Calculated properties

bare molybdenum(110) versus amorphous SiO2, OH coverage 4.1 nm⁻², initial uptake of trimethylgallium after the inhibitor aniline (100 Pa; a full layer wherever it stays), p_precursor = 10 Pa
functional: transition-state theory on rev-vdW-DF2//r2SCAN+rVV10 (no better than guessing on published processes)
remark: this method missed its lab check on sticking probabilities; first steps on ideal surfaces, not a film's selectivity; one patch of a glass that a learned potential made; the slab has a lower form; this approach missed its lab check on selectivity
base-10 logarithm of the uptake rate on Mo(110) relative to SiO2 at 150 °C: -15.1
base-10 logarithm of the uptake rate on Mo(110) relative to SiO2 at 250 °C: -12.2
base-10 logarithm of the uptake rate on Mo(110) relative to SiO2 at 350 °C: -10.3